r2SCAN+rVV10 predicts that Ir ad-cluster of 2 atoms on Si(111) with full H termination, one H to each top Si atom (lowest-energy structure found, surface reactions included) (remark: an atom lies within the surface; it reacts with the surface, and a lower structure may well be missing) has a shortest distance to a surface Si atom of 2.26 angstrom. HISS gives extra N atom at an interstitial site near the amorphous Al2O3/amorphous InGaZnO4 interface (1.1 Å into the amorphous InGaZnO4 from interface 1, bonded to 1 Ga + 2 O at charge +3, bonded to 1 Al + 1 Ga + 1 O + 1 Zn at charge -1) (remark: one site in one model; the glass itself may hold the carrier; the same calculation in HSE06 missed its lab check) a defect level (+1/0) above E_V of a-InGaZnO4 of 2.71 eV and a defect level (0/-1) above E_V of a-InGaZnO4 of 3.06 eV. PBE0-D3(BJ)/SMD//B3LYP-D4 predicts that the aqueous cleavage of the Si-O bond of Si(CH3)2-O in the ring Si(CH3)2O(SiH2O)3 (a cluster model of a low-k organosilicate) by F⁻ (3 further explicit waters, etchant at 1 mol/L, associative path) (remark: this method missed its lab check; the change with temperature is unreliable) has a log10 of the per-bond transition state theory rate in s⁻¹ at 80 °C in 1 M etchant of -1.6. DFT (r2SCAN) predicts that an O atom (bonded to 1 Ga and 3 Zn; 3.36 Å from the defect) at an O vacancy (charge +2; the missing O was bonded to 1 Ga and 3 Zn; nearest metals Zn at 1.7 Å, Zn at 2.4 Å, Ga at 2.4 Å, Zn at 3.0 Å and Ga at 3.3 Å) in amorphous In-Ga-Zn-O (In:Ga:Zn = 1:1:2) (remark: not checked against measurements; a learned potential made the glass; includes a lasting rearrangement of the glass; without the cell's charged background, about 0.2 eV higher per unit of positive charge; with the core hole its sign may differ) has an O 1s XPS binding energy shift (initial-state approximation) referenced to the mean of all O sites in the defect-free film of 0.51 eV and an initial-state oxygen 1s core-electron binding energy minus that of the same atom without the defect of -0.03 eV. RPBE predicts that 6-atom Nb cluster on the Cu(100) surface (no chemical reaction with the support) (remark: the same calculation in r2SCAN+rVV10 missed its lab check) has a heaped or upright minus flat-lying energy difference of 0.83 eV. HSE06 on r2SCAN geometries gives a Zn atom (bonded to 4 O at 1.98 to 2.07 Å) in amorphous gallium-zinc oxide (1:5 Ga:Zn) (quenched sample no. 6, free of defects) (remark: such values missed their lab check; a learned potential made the glass) a ⁶⁷Zn NMR quadrupolar coupling parameter C_Q of 14.4 MHz. PBEsol on r2SCAN+rVV10 geometries gives a shorted capacitor of wurtzite Ga0.67Sc0.33N (0001) between C-ended TiC(111) electrodes (8 cation planes thick, ordered alloy with zigzag chains of the rarer cation, rock-salt TiC strained to fit the film, single domain) (remark: not checked against measurements; the electrode is strained by up to 6.3%; an electrode reconstructed; an interface reacted) an electric field across the film thickness (negative when opposing the polarisation) of 0.7 MV/cm. harmonic transition-state theory on RPBE//rev-vdW-DF2 predicts that *PtF6 + *Al → *PtF5 + *AlF on Pt(111) (remark: no saddle was found on the path) has a log₁₀(k_−1/s⁻¹), reverse step, per site with θ = 1 for each reacting adsorbate, T = 300 °C of -14.1.